According to HSE06-D3(BJ)//r²SCAN+rVV10, H2 adsorbed on methylated amorphous SiO2 (a model of SiOCH), with 2.8 Si-CH3 and 1.4 OH per nm², carrying the product of O-H* + RuCpEt(CO)2 → O-RuEt(CO)2* + CpH (1.45 nm² periodic slab model) (remark: not checked against measurements; one patch of a glass that a learned potential made; the adsorbed molecule has a nearly broken bond; the slab may have a lower form) has an adsorption energy of the intact molecule, negative when bound of -0.09 eV.